Computed values

## monoclinic BiGa₂In₈ (C2/m, #12)
r2SCAN results
states at Fermi level with spin-orbit coupling: 0.46 per eV per atom